Calculated properties

FeNiPt4Ga2 [P4/mmm]
functional: r2SCAN meta-GGA
minimum Ni–Pt interatomic distance: 2.64 Å
minimum Pt–Ga interatomic distance: 2.64 Å
minimum Fe–Pt interatomic distance: 2.65 Å

Ga3Ir2Sc3 [P-62m]
functional: r2SCAN meta-GGA
imaginary part of the interband dielectric function at 0.5 eV: 145
imaginary part of the interband dielectric function at 0.75 eV: 86
imaginary part of the interband dielectric function at 1 eV: 48
imaginary part of the interband dielectric function at 1.25 eV: 35
imaginary part of the interband dielectric function at 1.5 eV: 23
imaginary part of the interband dielectric function at 2 eV: 16

Mg14NbZn [P-6m2]
functional: r2SCAN meta-GGA
average Bader charge of Mg: 0.64 e
average Bader charge of Nb: -6.41 e
average Bader charge of Zn: -2.39 e

LaY2ScSb4 [P2/m]
functional: r2SCAN+rVV10
400–700 nm absorption cross section per volume of a sphere in water in the small-particle limit: 13 μm²/μm³
700–1350 nm absorption cross section per volume of a sphere in water in the small-particle limit: 4.7 μm²/μm³

Au2SSe3Y6 [C2/m]
functional: r2SCAN meta-GGA
imaginary part of the interband dielectric function at 3 eV: 4.6
imaginary part of the interband dielectric function at 5 eV: 6.9

Au2NiSr8 [C2/m]
functional: r2SCAN meta-GGA
minimum Sr–Ni interatomic distance: 2.92 Å
minimum Sr–Au interatomic distance: 3.16 Å

AuNbS2 [P-6m2]
functional: r2SCAN meta-GGA
n(Au 5d) per atom summed over filled states: 9.6
EF-referenced center of mass of the occupied Au 5d partial DOS: -4.11 eV
n(Nb 4d) per atom summed over filled states: 4.2
EF-referenced center of mass of the occupied Nb 4d partial DOS: -3.28 eV
n(S 3p) per atom summed over filled states: 4.5
EF-referenced center of mass of the occupied S 3p partial DOS: -4.57 eV

BaIn2Zn2 [I4/mmm]
functional: r2SCAN meta-GGA
intraband plasma frequency: 5.51 eV
RMS Fermi velocity: 8.36 ×10⁵ m/s
ρ0λ product: 14.1 ×10⁻¹⁶ Ω m²
plasma frequency along the direction where it is lowest: 4.73 eV
largest principal value of ωp: 5.86 eV
product of resistivity and electron mean free path along the most favourable axis: 12.6 ×10⁻¹⁶ Ω m²

C40H28MnN2O6 [P-1]
functional: r2SCAN+rVV10
n(C 2p) per atom summed over filled states: 2.6
C 2p-band center vs. VBM (occupied states): -6.27 eV
n(O 2p) per atom summed over filled states: 4.4
O 2p-band center vs. VBM (occupied states): -5.52 eV

SrLa2YRu [P4/mmm]
functional: r2SCAN meta-GGA
n(La 5d) per atom summed over filled states: 2.3
EF-referenced center of mass of the occupied La 5d partial DOS: -1.56 eV
n(La 4f) per atom summed over filled states: 0.2
EF-referenced center of mass of the occupied La 4f partial DOS: -1.50 eV
n(Y 4d) per atom summed over filled states: 1.8
EF-referenced center of mass of the occupied Y 4d partial DOS: -1.40 eV

Zr8Te2S [C2/m]
functional: r2SCAN meta-GGA
colour parameter L*: 78
a*: 0.00
color parameter b*: 2
chroma (C*ab): 2

BiCu2S3 [Fdd2]
functional: r2SCAN meta-GGA
N(EF) with SOC: 0.67 per eV per atom